{"formula": "diffusion of the pair of substitutional S and a vacancy on Ni sites along the Σ3 (111)[1-10] symmetric tilt grain boundary in CsCl-type NiAl", "xc": "RPBE", "remark": "not checked against measurements", "segregation energy of the defect from the NiAl lattice interior (negative = trapped at the boundary) [eV]": -1.52}